Simulation summary

compound, symmetry, functional, remark, mixing energy relative to Pd and Ru in the Fm-3m structure [meV atom⁻¹]
RuPd, P4/mmm, rSCAN, doubtful: it includes the strain energy of another functional's geometry, 222.9